α-In2Se3-type single layer of AlInSeTe2 whose five atomic planes run Te, Al, Se, In, Te from the bottom up, polar form with its fourfold metal at the bottom, uniform polarization reversal at fixed lattice, starting from fourfold metal below and sixfold above, s = path length over all atoms by r²SCAN+rVV10 (remark: not checked against measurements) → relative energy ΔE at path coordinate s = 0.36 Å 8.9 meV per 5-atom cell, relative energy ΔE at path coordinate s = 0.7 Å 32.3 meV per 5-atom cell, relative energy ΔE at path coordinate s = 1.05 Å 66.8 meV per 5-atom cell, relative energy ΔE at path coordinate s = 1.4 Å 107.6 meV per 5-atom cell, relative energy ΔE at path coordinate s = 1.74 Å 151.3 meV per 5-atom cell, relative energy ΔE at path coordinate s = 2.1 Å 198.3 meV per 5-atom cell